DFT results

[HSE06 on r2SCAN geometries] amorphous ternary oxide containing indium and gallium in a mole ratio of 3 to 1, In atom (bonded to 6 O; 2.77 Å from the defect) at interstitial H (charge +1; as a hydroxyl; nearest metals In at 2.4 Å, Ga at 2.7 Å, In at 2.7 Å, In at 2.8 Å and In at 2.9 Å) (remark: such values missed their lab check, which had only other elements; a learned potential made the glass): QCC C_Q for In-115 = 379 MHz